Calculated properties

Task: estimate the DFT-PBE result for B2 AuLu.
Answer: mean density of states in a window of roughly ±0.4 eV centred on EF 0.535 states/eV per atom